DFT results

PW91 predicts that TiWC [R3m] has a DOS within ~0.2 eV of EF of 0.710 states/eV per atom and a mean carrier speed at the Fermi energy of 2.582 10⁵ m/s.
GGA-PBEsol predicts that antiperovskite Sc3InB [Pm-3m] has a DOS within ~0.2 eV of EF of 0.947 states/eV per atom, an orientationally averaged unscreened plasma frequency of 2.596 eV and a ⟨ρλ⟩ (orientational average) of 17.35 10⁻¹⁶ Ω m².